First-principles data

[r²SCAN] ullmannite-type PdSbTe: ρ(300 K) = 28.9 μΩ cm
[r²SCAN] strontium rhodium phosphide SrRh2P2 in I4/mmm: ρ(300 K) = 37.3 μΩ cm
[r²SCAN] La3SiTe2 in Fddd: ρ(300 K) = 34.2 μΩ cm
[GGA-PBEsol] Sc4GeS2 in Cmcm: ρ(300 K) = 101.4 μΩ cm
[GGA-PBEsol] yttrium nitride Y4N3 in R-3m: ρ(300 K) = 23.3 μΩ cm
[r²SCAN] Ba-La-Sn compound BaLaSn in I4/mmm: ρ(300 K) = 168.9 μΩ cm
[r²SCAN] yttrium rhodium silicide Y2RhSi in Amm2: ρ(300 K) = 75.4 μΩ cm
[r²SCAN] La5B2N6 in C2/m: ρ(300 K) = 56.6 μΩ cm
[r²SCAN] Tm-Ru compound Tm3Ru in Pnma: ρ(300 K) = 110.4 μΩ cm
[GGA-PBEsol] La-Ni-Al compound La5Ni2Al3 in Cmcm: ρ(300 K) = 191.0 μΩ cm
[GGA-PBEsol] lanthanum ruthenium silicide LaRuSi in P4/nmm: ρ(300 K) = 42.6 μΩ cm
[r²SCAN] AuCdSn in F-43m: ρ(300 K) = 9.1 μΩ cm
[r²SCAN] D022 TaGa3: ρ(300 K) = 26.1 μΩ cm
[GGA-PBEsol] calcium cobalt silicide CaCo2Si2 in I4/mmm: ρ(300 K) = 11.7 μΩ cm
[r²SCAN] copper titanium selenide Cu3TiSe4 in P-43m: ρ(300 K) = 147.5 μΩ cm